compound, symmetry, method, CBM effective mass [m_e]
trigonal AgLuTe2, P-3m1, r²SCAN+rVV10, 0.51
tetragonal Ac2Br2MgN2, I4/mmm, r²SCAN+rVV10, 0.50
tetragonal beryllium telluride (BeTe), P42/mnm, r²SCAN, 0.44
monoclinic BCs2NaP2, C2/m, r²SCAN+rVV10, 0.57
cubic calcium titanium oxide, -, r²SCAN, 0.67
6H-perovskite Ba3O9Ru2Zn, -, r²SCAN, 3.60
monoclinic Mg2O8Te3, C2/c, r²SCAN, 2.20
NaAuBr4·2H2O, Pnma, r²SCAN+rVV10, 0.74